Computed values

| formula | space group | functional | formation energy [eV/atom] |
|---|---|---|---|
| MgHf5N6 | C2/m | r²SCAN | -1.83 |
| tetragonal Co5Fe11 | P4/mmm | r²SCAN | -0.15 |